DFT results

Crystal	Space group	experiment	Theory	Result
Bi2 Rb1	P6₃/mmc	-	r2SCAN+rVV10	D_calc 7.63 g/cc; energy relative to the most stable decomposition products 29 meV per atom; cohesion energy 2.32 eV per atom; density of states at the Fermi level 0.44 per eV per atom
As15 Ge8 Na1 Se1 Zn7	P1	-	r²SCAN	D_calc 5.11 g/cc; energy relative to the most stable decomposition products 55 meV per atom; cohesion energy 2.97 eV per atom
Hg1 Te1	P6₂22	Hg1 Te1 (F-43m): cohesive energy 1.64 eV per atom; Hg1 Te1 (sphalerite, F-43m): density 8.0855 g/cm³ (298 K, X-ray density)	r2SCAN+rVV10	D_calc 8.79 g/cc; energy relative to the most stable decomposition products 50 meV per atom; cohesion energy 1.73 eV per atom; density of states at the Fermi level 0.02 per eV per atom
Sb5 Sc4 Zn1	I4/m	-	r2SCAN+rVV10	D_calc 5.67 g/cc; energy relative to the most stable decomposition products 132 meV per atom; cohesion energy 4.03 eV per atom; density of states at the Fermi level 0.40 per eV per atom
WNiP2	P63/mmc	-	r²SCAN	D_calc 9.41 g/cc; energy relative to the most stable decomposition products -49 meV per atom; cohesion energy 5.36 eV per atom; density of states at the Fermi level 0.24 per eV per atom
GeSi15C16	Pm	-	r2SCAN+rVV10	D_calc 3.42 g/cc; energy relative to the most stable decomposition products 26 meV per atom; cohesion energy 6.52 eV per atom
HfGa7Sb8	F-43m	-	r2SCAN+rVV10	D_calc 5.78 g/cc; energy relative to the most stable decomposition products 165 meV per atom; cohesion energy 3.25 eV per atom; density of states at the Fermi level 0.31 per eV per atom
Au2 Ge5	Pmma	-	r²SCAN	D_calc 8.34 g/cc; energy relative to the most stable decomposition products 70 meV per atom; cohesion energy 3.68 eV per atom; density of states at the Fermi level 0.23 per eV per atom
Al2 Cu6 Hf1 Si2 Zn2	Immm	-	r²SCAN	D_calc 7.70 g/cc; energy relative to the most stable decomposition products 114 meV per atom; cohesion energy 3.95 eV per atom; density of states at the Fermi level 0.29 per eV per atom
Re4 Si1 Ti3	Im3̄m	-	r²SCAN	D_calc 13.19 g/cc; energy relative to the most stable decomposition products 170 meV per atom; cohesion energy 6.52 eV per atom; density of states at the Fermi level 0.80 per eV per atom
B2 Mg1 S4	P4₂/m	-	r2SCAN+rVV10	D_calc 1.80 g/cc; energy relative to the most stable decomposition products 141 meV per atom; cohesion energy 4.49 eV per atom
SnTe	F-43m	SnTe (Fm-3m): density 6.48 g/cm³, cohesive energy 568 kJ/mol (heats of formation)	r2SCAN+rVV10	D_calc 4.53 g/cc; cohesion energy 2.89 eV per atom; density of states at the Fermi level 0.112 per eV per atom
Nd2Ti2O7	Fd-3m	Nd2Ti2O7 (P21/m): density 5.85 g/cm³	HSE	D_calc 6.04 g/cc; energy relative to the most stable decomposition products 41 meV per atom
C1 Hf1 Lu2 O2	P6₃/mmc	-	r²SCAN	D_calc 12.17 g/cc; cohesion energy 6.84 eV per atom; density of states at the Fermi level 0.09 per eV per atom
Hf1 N3 V2	P2/c	-	r²SCAN	D_calc 8.84 g/cc; energy relative to the most stable decomposition products 80 meV per atom; cohesion energy 6.47 eV per atom
Ge3 Th1 Y3	R3c	-	r²SCAN	D_calc 6.69 g/cc; energy relative to the most stable decomposition products 42 meV per atom; cohesion energy 5.19 eV per atom; density of states at the Fermi level 0.73 per eV per atom